{"compound": "BaNi(SeO3)2", "space_group": "C2/c", "method": "r2SCAN+U", "depth of the other spin channel's band edge below the valence band maximum [eV]": 0.37, "spin splitting between the conduction band edges [eV]": 1.99}
{"compound": "monoclinic Li2CuCdF6", "space_group": "C2/c, No. 15", "method": "r2SCAN+U", "depth of the other spin channel's band edge below the valence band maximum [eV]": 0.51, "spin splitting between the conduction band edges [eV]": 1.19}
{"compound": "monoclinic Rb2Ni(SO4)2·6H2O", "space_group": "P21/c, No. 14", "method": "r2SCAN+U", "depth of the other spin channel's band edge below the valence band maximum [eV]": 0.24, "spin splitting between the conduction band edges [eV]": 0.56}
{"compound": "CdVF6", "space_group": "P-1", "method": "r2SCAN+U", "depth of the other spin channel's band edge below the valence band maximum [eV]": 2.33, "spin splitting between the conduction band edges [eV]": 0.73}
{"compound": "CaCr(PO4)2", "space_group": "C2/m", "method": "r2SCAN+U", "depth of the other spin channel's band edge below the valence band maximum [eV]": 0.20, "spin splitting between the conduction band edges [eV]": 2.35}
{"compound": "NiCr2Ti3(PO4)6", "space_group": "P1", "method": "r2SCAN+U", "depth of the other spin channel's band edge below the valence band maximum [eV]": 2.09, "spin splitting between the conduction band edges [eV]": 0.02}
{"compound": "CeMnPuO6", "space_group": "P42nm", "method": "r2SCAN+U", "depth of the other spin channel's band edge below the valence band maximum [eV]": 1.25, "spin splitting between the conduction band edges [eV]": 0.50}
{"compound": "trigonal ZnNiMnF6", "space_group": "P-31c, No. 163", "method": "r2SCAN+U", "depth of the other spin channel's band edge below the valence band maximum [eV]": 1.50, "spin splitting between the conduction band edges [eV]": 0.37}